Computed values

Q: What does DFT-r2SCAN give for Ti migration by the vacancy mechanism in Rh (Fm-3m) (path: the lowest for long-range travel, on Rh's site, paired with a vacancy of Rh) (remark: a rival form or path lies close; the same calculation in PBEsol missed its lab check)?
A: The activation volume for migration (positive when the barrier increases with pressure) is 2.6 Å³, the strain derivative of the migration barrier for biaxial strain in the (111) plane (tensile positive), minimum over orientations is -104 meV/%, the highest slope of migration energy vs. tensile biaxial strain in the (111) plane among hop orientations is -36 meV/%, the minimum strain derivative of the migration barrier over orientations, uniaxial stress along [100] (tensile strain positive) is -107 meV/% and the max. dE_m/dε over orientations (uniaxial stress ∥ [100], tensile ε > 0) is 27 meV/%.

Q: What does rev-vdW-DF2//r2SCAN+rVV10 give for the reaction O-H* + MoO2Cl2 → O-MoO2Cl* + HCl at a full inhibitor layer of trimethoxy(propyl)silane (bound by Si(nPr)(OMe)3 + H* → SiC5H13O2* + CH4O; 2.5 per nm²) on a-HfO2 (6.7 OH/nm²) (1.19 nm² supercell) (remark: not checked against measurements; from a constrained structure, not a true saddle; one patch of a glass that a learned potential made)?
A: The E_TS − E(separated reactants) is 1.07 eV, the E_TS − E_IS, with the adsorbed state as initial state (IS) is 1.41 eV and the shift of the transition-state energy by the inhibitor, inhibited less uninhibited surface, each at its best site is 1.87 eV.

Q: What does DFT-r2SCAN give for an O atom (bonded to 3 Ga; 2.71 Å from the defect) at interstitial H (charge +1; as a hydroxyl; nearest metals Ga at 2.5 Å, Ga at 2.6 Å, Ga at 2.6 Å, Ga at 3.2 Å and Ga at 3.3 Å) in a-Ga2O3 (remark: not checked against measurements; a learned potential made the glass; without the cell's charged background, about 0.2 eV higher per unit of positive charge; with the core hole its sign may differ)?
A: The initial-state ΔBE(O 1s) vs. the O mean in the defect-free film is 0.71 eV and the initial-state oxygen 1s core-electron binding energy minus that of the same atom without the defect is 0.07 eV.

Task: estimate the r2SCAN+rVV10 result for (benzene)(1,3-cyclohexadiene)ruthenium adsorbed on a-Al2O3 (7.2 OH/nm²) (1.11 nm² supercell) (remark: not checked against measurements; includes a surface proton's move; one patch of a glass that a learned potential made; the slab has a lower form).
Answer: ΔE_ads for the molecularly adsorbed state (negative = stable) -0.98 eV